{"compound": "luzonite Ga0.75Al0.25As", "system": "Re_Al center, ordered phase of the alloy", "method": "r2SCAN meta-GGA", "distance from the Re atom to its nearest neighbour, As (charge +2) [Å]": 2.41, "displacement of the Re atom from the lattice site (charge +2) [Å]": 0.02, "distance from the Re atom to its nearest neighbour, As (charge +1) [Å]": 2.41, "displacement of the Re atom from the lattice site (charge +1) [Å]": 0.01, "distance from the Re atom to its nearest neighbour, As (charge 0) [Å]": 2.41, "displacement of the Re atom from the lattice site (charge 0) [Å]": 0.00}